Within r²SCAN, Fe4Pt5 (I4/mmm) is found to have a density of 15.57 g cm⁻³, a formation energy with respect to competing phases of 83 meV atom⁻¹, a cohesive energy of the solid of 5.48 eV per atom and a density of states at the Fermi level of 0.77 per eV per atom.
Within r²SCAN, cubic IrCu$_{63}$ (Fm$\bar{3}$m) (spin-unpolarized) is found to have a density of 9.46 g cm⁻³, a cohesive energy of the solid of 3.94 eV per atom and a density of states at the Fermi level of 0.266 per eV per atom.
orthorhombic MgInAlO$_4$ (Cmcm) was studied in r²SCAN, where its density equals 4.72 g cm⁻³, its formation energy with respect to competing phases equals 113 meV atom⁻¹ and its cohesive energy of the solid equals 5.32 eV per atom.
rhombohedral Co$_4$GaGe$_3$ (R3) was studied in OFR2, where its density equals 9.09 g cm⁻³ and its density of states at the Fermi level equals 0.68 per eV per atom.
tetragonal Mn$_7$ZnN$_2$ (P4/mmm) was studied in r²SCAN, where its density equals 6.54 g cm⁻³, its formation energy with respect to competing phases equals -24 meV atom⁻¹, its cohesive energy of the solid equals 3.72 eV per atom and its density of states at the Fermi level equals 0.24 per eV per atom.
tetragonal Ta$_2$Mn (I4/mmm) was studied in r²SCAN, where its density equals 14.89 g cm⁻³, its formation energy with respect to competing phases equals 18 meV atom⁻¹, its cohesive energy of the solid equals 6.45 eV per atom and its density of states at the Fermi level equals 0.35 per eV per atom.
Within r²SCAN, monoclinic Li$_2$Nb$_4$O$_{11}$ (C2/c) is found to have a density of 4.54 g cm⁻³, a formation energy with respect to competing phases of 47 meV atom⁻¹ and a cohesive energy of the solid of 6.33 eV per atom.
Within r²SCAN, double perovskite strontium magnesium tungstate (I4/m) is found to have a density of 6.45 g cm⁻³, a formation energy with respect to competing phases of -56 meV atom⁻¹ and a cohesive energy of the solid of 6.04 eV per atom.
monoclinic Hf$_4$N$_5$ (C2/m) was studied in r²SCAN, where its density equals 11.35 g cm⁻³, its formation energy with respect to competing phases equals -12 meV atom⁻¹, its cohesive energy of the solid equals 7.39 eV per atom and its density of states at the Fermi level equals 0.18 per eV per atom.
Within r²SCAN+rVV10, monoclinic Mn$_2$NbS$_6$ (C2/m) is found to have a density of 3.88 g cm⁻³, a cohesive energy of the solid of 4.45 eV per atom and a density of states at the Fermi level of 0.328 per eV per atom.
hexagonal Mg$_2$IrSi (P6$_3$/mmc) was studied in r²SCAN, where its density equals 6.72 g cm⁻³, its formation energy with respect to competing phases equals -71 meV atom⁻¹, its cohesive energy of the solid equals 4.45 eV per atom and its density of states at the Fermi level equals 0.18 per eV per atom.
Within r²SCAN, cubic PbPtS (P2$_1$3) is found to have a density of 11.70 g cm⁻³, a formation energy with respect to competing phases of 54 meV atom⁻¹ and a cohesive energy of the solid of 4.28 eV per atom.